DFT results

La2FeTiPN3 (P4/nmm, tetragonal), (001) surface plane; r²SCAN; ionization energy: 2.97 eV